First-principles data

r²SCAN+rVV10 gives one H2O molecule on free-standing graphene with a 16-atom hole (four rings, fused as in pyrene) whose 10 rim atoms each carry one F (at the bottom of the physisorption potential well) a largest sheet-atom displacement of 0.04 angstrom.